Calculated properties

* Cs2Na(CO3)2 (space group #166): r2SCAN volume 16.4 Å³/atom
* Na3BaSr2As2P (space group #38): r2SCAN+rVV10 electron m* (∥ a) 0.21 m0, electron effective mass along the c axis 0.79 m0, effective mass of electrons along the crystallographic b axis 1.1 m0
* SrCa2Pd8Pt (space group #166): r2SCAN shortest Pd–Pt bond length 2.67 Å, Pd–Pd nearest-neighbor distance 2.68 Å, shortest Ca–Pd bond length 3.08 Å, shortest Sr–Pd bond length 3.11 Å
* Y8In2Ga (space group #12): r2SCAN occupation n_4d per Y atom 2.0, barycentre of the filled part of the Y 4d band referenced to the Fermi energy -1.21 eV, occupation n_5s per In atom 1.2, barycentre of the filled part of the In 5s band referenced to the Fermi energy -5.81 eV, occupation n_5p per In atom 2.6, barycentre of the filled part of the In 5p band referenced to the Fermi energy -1.75 eV